First-principles data

Within HSE06, orthorhombic KHg2AlS4(010) surface (I222, orthorhombic) (11.2 Å thick film) is found to have a computed smallest direct gap of 3.038 eV.
The (100) surface of LaRhNiSi2 (I-4m2) (8.1 Å film) was studied in r²SCAN, where its density of states within about 0.2 eV of the Fermi level equals 0.505 states/eV per atom.